Calculated properties

Calculations on As2B4InN3 (R3m) with MACE-MPA-0 (machine-learned potential) (remark: doubtful: it relaxed to a cell whose proportions differ from the given one's by over 8%) yield a lowest optical-branch frequency at the BZ center (negative for an imaginary mode) of 67.98 cm-1.
Calculations on O2PtRb2 (Immm) with PBEsol yield a lowest optical-branch frequency at the BZ center (negative for an imaginary mode) of 64.47 cm-1, a relative permittivity εr (electronic contribution, averaged over directions) of 4.567 and a mean long-wavelength refractive index of 2.137.
Calculations on Au4W (R-3m) with r2SCAN yield a lowest optical-branch frequency at the BZ center (negative for an imaginary mode) of 27.86 cm-1.
With PBEsol, we obtain for L12 Pt3Ti (ε_[111] = -1%, uniaxial) a lowest optical-branch frequency at the BZ center (negative for an imaginary mode) of 104.0 cm-1.